Crystal & Space group & System & Theory & Remark & Result \\
\hline
triclinic Cd$_5$MgS$_2$Te$_4$ & P1 & - & RS-DDH+SOC & - & computed largest energy gap near the Fermi level 1.115 eV; computed energy gap between occupied and unoccupied states 1.115 eV \\
monoclinic tellurium tetrabromide (TeBr$_4$) & C2/c & neutral Br vacancy (1-fold site), 30-atom cell & HSE06+D3(BJ) & doubtful & computed largest energy gap near the Fermi level 1.420 eV \\
rhombohedral Al$_3$O$_{12}$Sc$_3$W & R3 & neutral Al vacancy, 38-atom cell & GW (G0W0 from r²SCAN) & - & computed largest energy gap near the Fermi level 3.138 eV; computed energy gap between occupied and unoccupied states 3.138 eV \\
monoclinic InMgN$_3$Si & Cc & - & BLYP+D3 & - & computed largest energy gap near the Fermi level 2.296 eV; computed energy gap between occupied and unoccupied states 2.296 eV \\
rhombohedral Cd$_7$STe$_6$ & R3m & - & HSE06 hybrid DFT & - & computed largest energy gap near the Fermi level 1.185 eV; computed energy gap between occupied and unoccupied states 1.185 eV \\
monoclinic SSeZn$_2$ & Cm & - & TASK & - & computed largest energy gap near the Fermi level 3.042 eV; computed energy gap between occupied and unoccupied states 3.042 eV \\
hexagonal Cl$_3$FrMn & P6$_3$/mmc & Bi substitutional on Mn, 1 in 6 & DD-RSH-CAM & - & computed largest energy gap near the Fermi level 3.219 eV; computed energy gap between occupied and unoccupied states 3.219 eV; net spin magnetisation per cell 24 Bohr magnetons; largest atomic spin magnetic moment 4.671 Bohr magnetons \\
orthorhombic GaMg$_2$N$_4$P & Pmn2$_1$ & - & HSE06 hybrid DFT & - & computed largest energy gap near the Fermi level 4.058 eV; computed energy gap between occupied and unoccupied states 4.058 eV \\